Computed values

CeCoPN (P4/nmm, #129) | r²SCAN+rVV10 (remark: the magnetic order is undecided) | magnetization M: 0.14 μ_B/atom
IrSF (Pnma, #62) | r²SCAN+rVV10 | magnetization M: 0.00 μ_B/atom
Cr2Cu5Ga3 (R3m) | DFT-r2SCAN | magnetization M: 0.00 μ_B/atom
NiSb$_{2}$Te$_{5}$ (I4/mmm, #139) | r²SCAN+rVV10 | magnetization M: 0.00 μ_B/atom
Y$_{2}$NiSnSe$_{6}$ (P2$_{1}$/c, #14) | r²SCAN+rVV10 | magnetization M: 0.00 μ_B/atom
Y$_{3}$O$_{4}$ (C2/c, #15) | DFT-r2SCAN | magnetization M: 0.00 μ_B/atom
SnRu$_{2}$Se$_{4}$ (C2/m, #12) | r²SCAN+rVV10 | magnetization M: 0.00 μ_B/atom
Fe$_{2}$GeO$_{5}$ (Cc, #9) | DFT-r2SCAN | magnetization M: 0.00 μ_B/atom